{"compound": "NbMnIrAl", "space_group": "#216", "method": "DFT (r2SCAN)", "N(E_F) with SOC [per eV per atom]": 0.02, "E_coh (SOC) [eV atom⁻¹]": 5.43}
{"compound": "Mg4Pd15Sn", "space_group": "P4/mmm", "method": "DFT (r2SCAN)", "N(E_F) with SOC [per eV per atom]": 0.81}
{"compound": "BaPtGe₂", "space_group": "#63", "method": "DFT (r2SCAN)", "N(E_F) with SOC [per eV per atom]": 0.49}
{"compound": "ZrCo₄Sn₆", "space_group": "#121", "method": "DFT (r2SCAN)", "N(E_F) with SOC [per eV per atom]": 0.50}
{"compound": "IrPd₂Sb₆", "space_group": "#162", "method": "DFT (r2SCAN)", "N(E_F) with SOC [per eV per atom]": 0.38}
{"compound": "SrIrGeSi₂", "space_group": "#107", "method": "DFT (r2SCAN)", "N(E_F) with SOC [per eV per atom]": 0.37}
{"compound": "Ta₃NbRu", "space_group": "#12", "method": "DFT (r2SCAN)", "N(E_F) with SOC [per eV per atom]": 0.53, "E_coh (SOC) [eV atom⁻¹]": 7.22}
{"compound": "MnPd4Pt", "space_group": "P2/m", "method": "DFT (r2SCAN)", "N(E_F) with SOC [per eV per atom]": 1.09}
{"compound": "PtAu₂In₆", "space_group": "#71", "method": "DFT (r2SCAN)", "N(E_F) with SOC [per eV per atom]": 0.31}
{"compound": "Cu₂ZnTe₃", "space_group": "#9", "method": "r²SCAN+rVV10", "N(E_F) with SOC [per eV per atom]": 0.61}
{"compound": "Ca₂Rh₅Ga₂Sn", "space_group": "#127", "method": "DFT (r2SCAN)", "N(E_F) with SOC [per eV per atom]": 0.30}
{"compound": "Sr₂PtGa₄Sn₂", "space_group": "#139", "method": "DFT (r2SCAN)", "N(E_F) with SOC [per eV per atom]": 0.30}
{"compound": "CaCu5-type ThCo₅", "method": "DFT (r2SCAN)", "N(E_F) with SOC [per eV per atom]": 0.97}
{"compound": "La2SbO", "space_group": "P4/nmm", "method": "r²SCAN+rVV10", "N(E_F) with SOC [per eV per atom]": 0.53}
{"compound": "HfZr₂Rh₂PdAl₃", "space_group": "#38", "method": "DFT (r2SCAN)", "N(E_F) with SOC [per eV per atom]": 0.47}
{"compound": "AcCoSn2", "space_group": "Cmcm", "method": "DFT (r2SCAN)", "N(E_F) with SOC [per eV per atom]": 0.31}